Computed values

the surface reaction NiCl₂* → NiCl* + Cl* on the (100) face of δ-Ni₂Si (lattice axes ordered b < a < c) with Ni termination and 22.9 preadsorbed Ni per nm² (in-plane cell area 1.05 nm²) was studied in harmonic transition-state theory on optB88-vdW//rev-vdW-DF2 (remark: the same calculation in rev-vdW-DF2 missed its lab check on clean surfaces' barriers; no saddle was found on the path), where its log10(k_rev/s⁻¹) at 300 °C, per site at unit coverages equals 11.5 and its log10 of the reaction probability per incident gas molecule at 300 °C equals 0.0.